First-principles data

We ran r²SCAN with hybrid band edges on amorphous Si0.9Dy0.1O1.19N0.51 on 4H-SiC (remark: a learned potential made the glass; 4f levels left out) and found that its hole barrier is 1.611 eV.
When Zr3Ni on amorphous HfSiO4 is calculated with r²SCAN with HSE06 band edges (remark: a learned potential made the glass; doubtful), the hole barrier is 4.80 eV.
We ran r²SCAN with HSE06 band edges on Ru3Hf on amorphous Al2O3 (remark: a learned potential made the glass; doubtful) and found that its hole barrier is 4.00 eV.
When the interface between a-Al0.9La0.1O1.5 and 4H-SiC is calculated with r²SCAN with hybrid band edges (remark: a learned potential made the glass), the hole barrier is 2.659 eV.
We ran r²SCAN with HSE06 band edges on crystalline Hf3Ta on an a-HfO2 substrate, with 7 O/nm² at the interface (remark: a learned potential made the glass; doubtful) and found that its hole barrier is 4.374 eV.
We ran r²SCAN with HSE06 band edges on largely disordered Zr3Cu on an a-ZrO2 substrate, with 4.5 O/nm² at the interface (remark: a learned potential made the glass; doubtful) and found that its hole barrier is 4.252 eV.
When crystalline W3AlN4 on amorphous HfO2 with 4.5 O/nm² between them is calculated with r²SCAN with HSE06 band edges (remark: a learned potential made the glass; doubtful), the hole barrier is 3.606 eV.
When crystalline RuTa on an a-ZrO2 substrate is calculated with r²SCAN with HSE06 band edges (remark: a learned potential made the glass; doubtful), the hole barrier is 4.045 eV.